Calculated properties

Formula	Case	Functional	Remark	Result
amorphous In-Ga-Zn oxide (In:Ga:Zn = 3:1:1)	O atom (bonded to 2 In and 2 Zn at 2.00 to 2.12 Å), defect-free, quenched sample 7	DFT-r2SCAN	such values missed their lab check; a learned potential made the glass	¹⁷O quadrupole coupling C_Q (eQV_zz/h) 2.11 MHz; asymmetry parameter η of the electric field gradient tensor 0.05
a-InZnO (In:Zn = 1:5)	O atom (bonded to 4 Zn; 3.04 Å from the defect) at an O vacancy (charge 0; the missing O was bonded to 2 In and 2 Zn; nearest metals Zn at 1.7 Å, In at 1.9 Å, In at 2.3 Å, Zn at 2.3 Å and Zn at 2.9 Å)	LAK on r²SCAN geometries	such values missed their lab check; a learned potential made the glass; it may ionize in a larger cell	¹⁷O quadrupole coupling C_Q (eQV_zz/h) 4.91 MHz
amorphous In-Zn oxide (In:Zn = 2:1)	O atom (bonded to 2 In and 2 Zn; 2.63 Å from the defect) at interstitial H (charge -1; as H on metal; nearest metals In at 2.0 Å, In at 2.1 Å, In at 2.8 Å, In at 3.0 Å and Zn at 3.0 Å)	LAK on r²SCAN geometries	such values missed their lab check; a learned potential made the glass; usually not the lowest form at this charge; includes a lasting rearrangement of the glass	¹⁷O quadrupole coupling C_Q (eQV_zz/h) 2.52 MHz
a-InGaZnO (In:Ga:Zn = 1:4:1)	O atom (bonded to 1 In, 1 Ga and 1 Zn at 1.89 to 2.07 Å), defect-free, quenched sample 3	DFT-r2SCAN	such values missed their lab check; a learned potential made the glass	¹⁷O quadrupole coupling C_Q (eQV_zz/h) 4.93 MHz; asymmetry parameter η of the electric field gradient tensor 0.23
a-InGaZnO (In:Ga:Zn = 3:2:1)	O atom (bonded to 2 In and 1 Ga; 3.27 Å from the defect) at an O vacancy (charge 0; the missing O was bonded to 2 In, 1 Ga and 1 Zn; nearest metals Zn at 1.5 Å, Ga at 1.7 Å, In at 2.2 Å, In at 2.7 Å and In at 3.2 Å)	HSE06 on r²SCAN geometries	such values missed their lab check; a learned potential made the glass	¹⁷O quadrupole coupling C_Q (eQV_zz/h) 4.05 MHz
a-GaZnO (Ga:Zn = 5:1)	O atom (bonded to 2 Ga and 1 Zn at 1.85 to 1.97 Å), defect-free, quenched sample 5	HSE06 on r²SCAN geometries	such values missed their lab check; a learned potential made the glass	¹⁷O quadrupole coupling C_Q (eQV_zz/h) 5.27 MHz
amorphous phase of InGaZnO4 (270 K/ps quench)	O atom (bonded to 2 In and 1 Ga; 2.35 Å from the defect) at interstitial H (charge +1; as a hydroxyl; nearest metals Ga at 2.4 Å, Zn at 2.5 Å, Ga at 3.2 Å, Ga at 3.3 Å and In at 3.4 Å)	HSE06 on r²SCAN geometries	such values missed their lab check; a learned potential made the glass	¹⁷O quadrupole coupling C_Q (eQV_zz/h) 4.77 MHz
a-GaZnO (Ga:Zn = 1:1)	O atom (bonded to 2 Ga and 1 Zn at 1.83 to 1.90 Å) (the lower in coupling of 2 such), defect-free, quenched sample 8	DFT-r2SCAN	such values missed their lab check; a learned potential made the glass; the sign means little, as η is near 1	¹⁷O quadrupole coupling C_Q (eQV_zz/h) -3.48 MHz; asymmetry parameter η of the electric field gradient tensor 0.97